Simulation summary

amorphous In-Ga-Zn-O (In:Ga:Zn = 2:1:3), Zn atom (bonded to 4 O; 3.90 Å from the defect) at interstitial H (charge -1; as a hydroxyl; nearest metals Zn at 2.3 Å, Zn at 2.3 Å, Zn at 2.5 Å, Zn at 2.6 Å and Zn at 2.8 Å) by HSE06 on r²SCAN geometries (remark: such values missed their lab check; a learned potential made the glass; metals trap two of the electrons, and in HSE06 such forms are almost never as stable as charge +1; includes a lasting rearrangement of the glass) -> QCC C_Q for Zn-67 20.9 MHz
amorphous Al2O3 on an amorphous InGaZn4O7 substrate, Zn atom (bonded to 3 O at 1.97 to 2.07 Å and 1 N at 2.00 Å; bonded to the added N; 3.1 Å into the amorphous InGaZn4O7 from the interface) at an O vacancy with added N (charge +4; spin moment 1 μB; 1.7 Å into the amorphous InGaZn4O7 from the interface) in a stack by PBEsol ΔSCF on HSE06 geometries (remark: atoms' shifts narrowly missed their lab check; one small model of the interface; includes a wider rearrangement of the stack; atoms move off their sites) -> initial-state part of the defect-induced Zn 2p BE shift (same atom, with vs. without the defect) 0.94 eV, ΔEB^final(Zn 2p), screening term only, vs. the same atom without the defect -0.22 eV
Ge (germanium), platinum on a lattice site, at the measured lattice, charge -1, spin 1/2, about Cs symmetry, nucleus: Ge with 4 Ge at 2.44 to 2.46 Å, 3.87 Å from the atom with the most spin, mean of 2 alike by HSE06 hybrid DFT (remark: sensitive to the k-mesh) -> N↑ − N↓ in the atom's Voronoi cell 0.021 electrons, integrated s spin density inside the atomic PAW sphere 0.004 electrons, PAW-sphere p spin population of the atom 0.009 electrons, Nd↑ − Nd↓ in the atom's PAW sphere 0.001 electrons
theta-aluminum(III) oxide (C2/m), complex formed by a fluorine substitutional on oxygen and the hydrogen interstitial, charge +1, spin 1/2, on the O site with 3 Al at a mean 1.83 Å, about C1 symmetry, nucleus: Al with 3 O at 1.73 to 1.77 Å, 1 F at 1.86 Å and 1 H at 1.98 Å, 1.98 Å from the atom with the most spin by HSE06 hybrid DFT (remark: this charge is never the stable one; the isotropic part lacks core polarization) -> ²⁷Al principal hyperfine constant Aii (smallest in magnitude) 42.2 MHz, principal ²⁷Al hyperfine coupling of second-largest magnitude 42.8 MHz, largest-magnitude principal value of the ²⁷Al hyperfine tensor 74.5 MHz